Computed values

Task: estimate the scalar-relativistic r2SCAN result for an isolated Be⁰–Ne⁰ atom pair (positive sign corresponds to δ+ on Ne, lowest electronic state obtained).
Answer: dipole moment at a separation of 2 Å 1.85 D, dipole moment at a separation of 2.2 Å 1.30 D, dipole moment at a separation of 2.4 Å 0.88 D, dipole moment at a separation of 2.6 Å 0.58 D, dipole moment at a separation of 2.8 Å 0.38 D and dipole moment at a separation of 3 Å 0.24 D